Simulation summary

bixbyite In2O3 [Ia-3], interstitial Na, charge +1 by DFT-HSE06 -> smallest eigenvalue of the on-site force-constant matrix of Na 8.4 eV/Å², on-site force constant of Na along the intermediate principal axis 8.9 eV/Å², Na self-force constant along the stiffest principal axis 8.9 eV/Å²